{"formula": "LiY2RuO6", "sg": "#12", "case": "at 20 GPa", "xc": "PBEsol+DMFT", "max. long-lived d moment (PM state) [μ_B]": 2.213, "maximum equal-time d-shell moment [μ_B]": 2.554}
{"formula": "CrCo4Ga3", "sg": "P4/mmm", "case": "at 12 GPa", "xc": "PBEsol+DMFT", "max. long-lived d moment (PM state) [μ_B]": 1.568, "maximum equal-time d-shell moment [μ_B]": 2.462, "mass enhancement m*/m": 2.173}
{"formula": "CoMgGe", "sg": "#129", "case": "on the lattice of CoGaGe", "xc": "PBEsol+DMFT", "max. long-lived d moment (PM state) [μ_B]": 0.219, "maximum equal-time d-shell moment [μ_B]": 1.326, "mass enhancement m*/m": 1.339}
{"formula": "CuO", "sg": "#160", "case": "+2.4% biaxial strain in the (0001) plane", "xc": "PBEsol+DMFT", "max. long-lived d moment (PM state) [μ_B]": 0.940, "maximum equal-time d-shell moment [μ_B]": 0.974}